Simulation summary

CaThV2O8 [No. 119] was studied in DFT (r2SCAN), where its theoretical E_P at the smallest direct gap equals 0.00 eV.